PBEsol run on WTiC2 (space group #25), neutral W-site vacancy (VW), simulation box of 32 atoms finished: density of states within about 0.4 eV of the Fermi energy = 0.641 states/eV per atom
PBEsol run on magnetite (Fe3O4) (space group #227), Re incorporated on the Fe sublattice (ReFe) (6-fold site), 8.33% Re-doped (remark: doubtful) finished: density of states within about 0.4 eV of the Fermi energy = 0.773 states/eV per atom, spin polarization near EF = -55.43 %, net spin magnetization integrated over the cell = 46.91 Bohr magnetons, largest atomic spin magnetic moment = 3.757 Bohr magnetons
PBEsol run on IrZnGa4 (space group #140) finished: density of states within about 0.4 eV of the Fermi energy = 0.418 states/eV per atom
r²SCAN run on Sn4C2PSe (space group #38) finished: density of states within about 0.4 eV of the Fermi energy = 0.187 states/eV per atom
r²SCAN run on B2 WMo (space group Pm-3m) finished: density of states within about 0.4 eV of the Fermi energy = 0.482 states/eV per atom
r²SCAN run on CaAuCu4 (space group #216), neutral Ca antisite on the Au site (CaAu), simulation box of 24 atoms finished: density of states within about 0.4 eV of the Fermi energy = 0.411 states/eV per atom
HSE06 run on Pd3AuP8 (space group R-3), S substituting for P (next to 1 P and 3 Pd), 6.25% S finished: density of states within about 0.4 eV of the Fermi energy = 0.315 states/eV per atom
HSE06 run on SrMg6Al2 (space group #123), neutral interstitial N atom (N_i), simulation box of 72 atoms finished: density of states within about 0.4 eV of the Fermi energy = 0.381 states/eV per atom